PBE predicts that In4AsN3 (P-43m) has an enthalpy of mixing ΔH$_{mix}$ from the F$\bar{4}$3m end members InN and InAs of 174.1 meV per atom.